Simulation summary

HSE06 hybrid DFT predicts that Zn on In's site in bixbyite In2O3 (Ia-3) (C2-symmetric In site, charge +3, 2 unpaired electrons) (remark: rough, as an atom is too loosely held to be harmonic) has a Zn self-force constant along the softest principal axis of 6.3 eV/Å², an intermediate principal value of the onsite force-constant tensor Φ_ii of the zinc atom of 13.1 eV/Å² and an on-site spring constant k_max of zinc in the direction of greatest stiffness of 18.8 eV/Å². rev-vdW-DF2 gives the reaction ZrCp2Cl* + AlH3Cl* → ZrHCp2Cl* + AlH2Cl* on Al-terminated D023-ZrAl3(110) (remark: this method puts whole depositions too far uphill) a Δ_rE for separately adsorbed species of -0.51 eV. PBEsol on HSE06 geometries gives an O vacancy (charge +2; 2.6 Å into the amorphous Al2O3 from the interface; nearest its centre are O at 1.9 Å, Al at 2.0 Å and O at 2.3 Å) in a stack of amorphous Al2O3 on amorphous SiO2 (remark: atoms' shifts narrowly missed their lab check; one small model of the interface) an initial-state contribution to the defect-induced O 1s binding-energy shift of an atom 1.9 Å from the defect's center of 1.60 eV, an initial-state contribution to the defect-induced Al 2p binding-energy shift of an atom 2.0 Å from the defect's center of 2.51 eV, an initial-state contribution to the defect-induced O 1s binding-energy shift of an atom 2.3 Å from the defect's center of 2.29 eV, an initial-state contribution to the defect-induced Al 2p binding-energy shift of an atom 2.4 Å from the defect's center of 1.17 eV, an initial-state contribution to the defect-induced O 1s binding-energy shift of an atom 2.6 Å from the defect's center of 1.63 eV and an initial-state contribution to the defect-induced O 1s binding-energy shift of an atom 2.8 Å from the defect's center of 1.18 eV. r2SCAN meta-GGA predicts that one Br atom captured by the Al monovacancy in IrAl (#221) (Br next to 8 Ir and 6 Al, including the vacancy's formation, Br taken from Br2 gas, removed Al referred to the pure element) (remark: not checked against measurements; the real crystal is probably full of vacancies, unlike this ideal one) has a dissolution energy neglecting zero-point vibrations of 7.13 eV and a ZPE-corrected solution energy of 7.15 eV. G0W0@ωB97X-D3(BJ)//ωB97X-D3(BJ) predicts that gaseous Si(NMe2)3(OiPr) (name: tris(dimethylamino)(isopropoxy)silane) has an electron binding energy of occupied level 7, numbered downward from the highest with degenerate levels taken together of 13.1 eV, an electron binding energy of occupied level 8, numbered downward from the highest with degenerate levels taken together of 13.2 eV, an electron binding energy of occupied level 9, numbered downward from the highest with degenerate levels taken together of 13.7 eV, an electron binding energy of occupied level 10, numbered downward from the highest with degenerate levels taken together of 13.7 eV, an electron binding energy of occupied level 11, numbered downward from the highest with degenerate levels taken together of 14.7 eV and an electron binding energy of occupied level 12, numbered downward from the highest with degenerate levels taken together of 15.1 eV. RPBE//rev-vdW-DF2 predicts that the reaction Ir(EtCp)(chd)* → Ir(EtCp)* + chd* on Ir(100) (chd: 1,3-cyclohexadiene) (remark: an adsorbed state has a lower form, perhaps behind a barrier; a much lower path may exist; DFT didn't follow the whole path) has an E_a from the adsorbed reactant of 3.74 eV. r2SCAN meta-GGA gives a Zn atom (bonded to 5 O at 1.91 to 2.28 Å) in amorphous gallium zinc oxide with an atomic Ga:Zn ratio of 1:1 (defect-free, quenched sample 4) (remark: such values missed their lab check; a learned potential made the glass) a ⁶⁷Zn quadrupole coupling constant (C_Q) of 34.7 MHz and an asymmetry parameter of the nuclear quadrupole interaction of 0.59. transition-state theory with Eckart tunneling on ωB97M-V//ωB97X-D3(BJ) predicts that the gas-phase reaction HfCp2Cl2 + cyclo[OSiH2OSiH2] → Hf(OSiH2OSiH2(cyclo[CHCHCHCHCH]))CpCl2 (second reactant: a molecular model of a siloxane ring of two Si; surface modeled: silica) (remark: not checked against measurements) has a log10 of the fraction of collisions leading to reaction at 100 °C (high-pressure limit) of -14.5, a log10 of the fraction of collisions leading to reaction at 200 °C (high-pressure limit) of -12.7, a log10 of the fraction of collisions leading to reaction at 300 °C (high-pressure limit) of -11.5 and a log10 of the fraction of collisions leading to reaction at 400 °C (high-pressure limit) of -10.6. HSE06 on r2SCAN geometries gives AlN (P63mc) at a doping level of 1.3×10²¹ cm⁻³ (2.78% substitution of Al by Y) (periodic array of neutral dopants, at the undoped r2SCAN lattice, no spin-orbit coupling) (remark: not checked against measurements) a dopant scattering strength for electrons 0.80 eV from the band edge at scattering vector 0.63 Å⁻¹, as rms matrix element times cell volume of 130 eV Å³. ωB97M-V/C-PCM//B3LYP-D4 predicts that the aqueous cleavage of the Si-Si bond of SiH2(NH2)-SiH3 (a cluster model of silicon-rich nitride) by F⁻ (3 further explicit waters, etchant at 1 mol/L, associative path) (remark: this method missed its lab check) has a Gibbs free energy of the third intermediate (adduct) relative to the separated reactants at 25 °C of 16.3 kJ/mol, a Gibbs energy of the fourth transition state relative to the separated reactants (Si-Si breaks, 25 °C) of 35.1 kJ/mol, a free energy of intermediate INT4 relative to the separated reactants, cleaved bond and new group on the reacting centre, 25 °C of -6.7 kJ/mol, a G(TS5) − G(separated reactants) for H transfer at 25 °C of 5.9 kJ/mol and a Gibbs free energy of the product complex relative to the separated reactants at 25 °C of -79.6 kJ/mol. r2SCAN with HSE06 band edges predicts that Co on Al's site in InAlP2 (P-4m2) (remark: less sure for a partly filled d or f shell; a charge may not be stable; this method missed its lab check) has a (2-/-) double acceptor level above the valence band of 2.17 eV and a (2-/-) double acceptor level below the conduction band of 0.09 eV. r2SCAN on HSE06 geometries predicts that a Mn dopant on a Ti site in anatase (titanium dioxide) (charge -1, spin 2, about D2d symmetry, nucleus: O with 2 Ti at 1.85 to 1.92 Å and 1 Mn at 2.02 Å, 2.02 Å from the atom with the most spin, mean of 4 alike) has a C_Q(¹⁷O) of -1.50 MHz and a ∫(ρ↑ − ρ↓) dV over the atom's Voronoi cell of 0.036 electrons. LAK on r2SCAN geometries gives an In atom (bonded to 6 O; to 5 O without the defect; 3.84 Å from the defect) at an O vacancy holding one H (charge -1; as H on metal; the missing O was bonded to 3 In and 1 Zn; nearest metals In at 1.8 Å, In at 2.2 Å, Zn at 2.2 Å, In at 2.3 Å and Zn at 3.7 Å) in amorphous In-Ga-Zn oxide (In:Ga:Zn = 2:1:2) (remark: such values missed their lab check, which had only other elements; a learned potential made the glass; it may ionize in a larger cell; metals trap two of the electrons, and in HSE06 such forms are almost never as stable as charge +1) a QCC C_Q for In-115 of -272 MHz. HSE06 hybrid DFT gives the H–La complex (H(i)–La(Hf)) in hafnon (hafnium silicate) (charge +2, spin 1, about C1 symmetry) (remark: the defect's images may have set the spin's place) a N↑ − N↓ summed over all H atoms of 0.00 electrons, a N↑ − N↓ summed over all Hf atoms of -0.04 electrons, a N↑ − N↓ summed over all La atoms of 0.01 electrons, a N↑ − N↓ summed over all O atoms of 2.06 electrons and a N↑ − N↓ summed over all Si atoms of -0.02 electrons. r2SCAN+rVV10 gives a rearranged form of amorphous Si3N4 with F and NH, after adsorbing 1.7 HF per nm² (1.16 nm² cell) (remark: a rebuilt layer, which a real surface needn't reach; one patch of a glass that a learned potential made) a mean net atomic charge (Bader) of added F with 1 Si neighbours of -0.87 e and a ⟨d(F–Si)⟩ for added F bonded to 1 Si of 1.578 Å. r2SCAN+rVV10 predicts that monoclinic (P21/c) Hf0.5Zr0.5O2 with La on 9.38% of the cation sites and V on 9.38% of the cation sites (stress-free, one quasi-random Hf13Zr13La3V3O64 cell) (remark: not checked against measurements) has a bulk modulus (Voigt–Reuss–Hill average) of 154 GPa and a shear modulus G (VRH) of 68 GPa.